Calculated properties

rock salt barium selenide (Fm-3m) by GW (G0W0@PBE) => calculated minimum vertical band gap 3.204 eV [expt.: smallest direct gap = 3.66 eV (NaCl structure, 2 K, at X)]
VCsBr3 (P63/mmc), FM spin arrangement by PW91 (remark: doubtful: it includes the strain energy of another functional's geometry) => formation energy from the elements -1.32 eV/atom